Simulation summary

At the r2SCAN+rVV10 with HSE06 band edges level, the Ag2BaS2(0001)/cesium peroxide (010) heterojunction shows a valence band offset (film relative to the substrate) of -1.36 eV and a conduction band offset (film relative to the substrate) of -2.60 eV. At the r2SCAN+rVV10 with dielectric-dependent hybrid r2SCAN band edges level, the zinc germanium arsenide (100)/zinc germanium phosphide (100) heterojunction, fit 3 (remark: not checked against measurements) shows a valence band offset (film relative to the substrate) of 0.45 eV and a conduction band offset (film relative to the substrate) of -0.45 eV. At the r2SCAN+rVV10 with HSE06 band edges level, the magnesium scandium sulfide (110)/silicon carbide (110) (F-43m) heterojunction shows a valence band offset (film relative to the substrate) of -0.16 eV and a conduction band offset (film relative to the substrate) of 0.23 eV. According to r2SCAN+rVV10 with HSE06 band edges, the ruthenium diselenide (100)/LiAlGe(100) heterojunction has a valence band offset (film relative to the substrate) of -1.29 eV and a conduction band offset (film relative to the substrate) of -0.39 eV. At the r2SCAN+rVV10 with HSE06 band edges level, the Ca3SnO(110)/gallium selenide (0001) (P63/mmc) heterojunction shows a valence band offset (film relative to the substrate) of 1.92 eV and a conduction band offset (film relative to the substrate) of 0.36 eV. At the r2SCAN+rVV10 with HSE06 band edges level, P-4m2 InGaSb2(100) [zincblende (110)] on P63mc BeO(10-10) shows a valence band offset (film relative to the substrate) of 4.35 eV and a conduction band offset (film relative to the substrate) of -5.14 eV. At the r2SCAN+rVV10 with HSE06 band edges level, the trigonal silicon nitride (10-10)/cubic zinc sulfide (110) heterojunction shows a valence band offset (film relative to the substrate) of -0.50 eV and a conduction band offset (film relative to the substrate) of 2.24 eV. According to r2SCAN+rVV10 with HSE06 band edges, Immm Sr2PdO3(001) on P63mc InN(10-10) has a valence band offset (film relative to the substrate) of -0.27 eV and a conduction band offset (film relative to the substrate) of 1.07 eV.